{"compound": "HfZr3P4", "space_group": "Pm-3m", "system": "neutral Zr vacancy, 32-atom cell", "method": "DFT-PBEsol", "N(E) within ~0.4 eV of EF [states/eV per atom]": 0.421}
{"compound": "In4Rh3", "space_group": "R-3m, rhombohedral", "system": "neutral indium interstitial, 28-atom host supercell", "method": "DFT-HSE06", "N(E) within ~0.4 eV of EF [states/eV per atom]": 0.264}
{"compound": "In6Ir", "space_group": "P4/mmm, tetragonal", "method": "SG4", "N(E) within ~0.4 eV of EF [states/eV per atom]": 0.478}
{"compound": "CaAuAl", "space_group": "P4/nmm", "method": "DFT-HSE06", "N(E) within ~0.4 eV of EF [states/eV per atom]": 0.366}